Q: What does RPBE give for Mo_3 on bare CoSi2(111) terminated by a Si-Co-Si trilayer (lowest form found, unreacted with the surface) (remark: the same calculation in r2SCAN+rVV10 missed its lab check; a much lower form may have been missed; rests on an intact structure that is metastable against reacting with the surface)?
A: The energy released per atom when isolated adatoms aggregate into the cluster (positive if exothermic) is -1.01 eV, the E_detach (one atom to an isolated adatom) is -1.31 eV, the formation energy per atom with respect to bulk metal is 1.17 eV and the binding energy per atom relative to free atoms (positive = bound) is 4.48 eV.

Task: estimate the HSE06 on r2SCAN geometries result for a metal with a share of the trapped electrons at an O vacancy (charge 0) in amorphous In-Ga-Zn-O (In:Ga:Zn = 2:1:2) (remark: such values missed their lab check; a learned potential made the glass; some sites may ionize in a larger cell).
Answer: greatest absolute value of e²qQ/h (C_Q) for ⁷¹Ga among 11 such sites occupied by gallium 35.5 MHz, 1σ variability of the ⁷¹Ga QCC magnitude (C_Q) among 11 Ga sites 6.6 MHz, size of the quadrupole coupling C_Q of ⁷¹Ga (mean over the 8 sites where it's bonded to 3 O) 18.4 MHz and size of the quadrupole coupling C_Q of ⁷¹Ga (mean over the 3 sites where it's bonded to 4 O) 23.6 MHz

Q: What does r2SCAN+rVV10 give for Na and Ga co-doped wurtzite ZnO (25% and 25% of cation sites, respectively) (stress-free, one quasi-random Zn24Na12Ga12O48 cell)?
A: The mass density ρ is 4.843 g cm⁻³.

Task: estimate the dielectric-dependent range-separated hybrid r2SCAN result for substitutional Ge on the S site in freestanding 2H-MoS2 monolayer (remark: such values missed their lab check).
Answer: (+/0) donor level above the valence band 0.48 eV, (+/0) donor level below the conduction band 2.28 eV, (+1/0) charge transition level relative to the vacuum level -6.18 eV, (0/-) acceptor level above the valence band 1.63 eV, (0/-) acceptor level below the conduction band 1.12 eV and (0/-1) charge transition level relative to the vacuum level -5.03 eV

Q: What does transition-state theory on optB88-vdW//r2SCAN+rVV10 give for the reaction MoO2Br2 → MoO2Br* + Br* on amorphous Al2O3 with 7.2 OH/nm² (1.11 nm² cell, gas at 10 Pa) (remark: r2SCAN+rVV10 missed its lab check on sticking probabilities; includes a surface proton's move; one patch of a glass that a learned potential made; other bonds change too; the slab has a lower form; with estimated vibrations)?
A: The lg(k/s⁻¹) for the reaction starting from the adsorbed state, 250 °C is 1.7.

Q: What does rev-vdW-DF2 give for Ta(CH3)2(a) → Ta(CH2)(CH3)(a) + H(a) on the Si-terminated (10-12) face of TaSi2 (remark: this method missed its lab check; the barrier may be too low, as DFT didn't follow the whole path)?
A: The ETS − EIS, with the adsorbed reactant as initial state is 0.78 eV.

Task: estimate the PBEsol result for Ag_2 cluster on an h-BN monolayer (lowest form found, unreacted with the surface) (remark: the same calculation in r2SCAN+rVV10 missed its lab check; a cluster changed between flat and heaped in this method).
Answer: energy released per atom when isolated adatoms aggregate into the cluster (positive if exothermic) 1.06 eV, E_detach (one atom to an isolated adatom) 2.11 eV, formation energy per atom with respect to bulk metal 1.90 eV and binding energy per atom relative to free atoms (positive = bound) 1.18 eV

Task: estimate the r2SCAN result for a-In-Ga-Zn-O (In:Ga:Zn = 2:1:3) containing an H_i defect (charge +1, as a hydroxyl whose O is bonded to Zn at 2.10 Å, In at 2.24 Å, In at 2.30 Å, with the next O 1.91 Å from H) (remark: a learned potential made the glass; this method's wavenumbers just missed their lab check).
Answer: harmonic vibrational frequency of the O-H stretch 3367 cm⁻¹, O-H bond length 0.984 angstrom and net Bader charge of H 0.58 e